Ca4GeTe5 (I4) by PET-OMAD-S (machine-learned potential) (remark: without LO-TO splitting) -> ω_max(Γ) 186 cm^-1
Sn4GeSe5 (R-3m) by optB88-vdW (remark: without LO-TO splitting) -> ω_max(Γ) 157 cm^-1
BaPdSnSi2 (barium palladium tin silicide) (I4mm) by DFT (PBEsol) (remark: without LO-TO splitting) -> ω_max(Γ) 279 cm^-1
α-Ti (P63/mmc), +4.5% shear strain between [11-20] and [1-100] by DFT (PBEsol) (remark: doubtful: differences from other cells or methods may come from unequal k-meshes, smearings or other settings; without LO-TO splitting) -> ω_max(Γ) 187 cm^-1
CsRbTe (cesium rubidium telluride) (P4/nmm) by DFT (PBEsol) (remark: without LO-TO splitting) -> ω_max(Γ) 82 cm^-1
Rb2SeBr4 (I4/mmm), +2% biaxial strain in the (110) plane, other dimensions held by DFT (PBEsol) (remark: without LO-TO splitting) -> ω_max(Γ) 179 cm^-1
Li2GaScO4 (lithium gallium scandium oxide) (P2/m) by MACE-MPA-0 (machine-learned potential) (remark: without LO-TO splitting) -> ω_max(Γ) 567 cm^-1
Y3FeNi2 (P4/mmm) by MACE-MPA-0 (machine-learned potential) (remark: without LO-TO splitting) -> ω_max(Γ) 160 cm^-1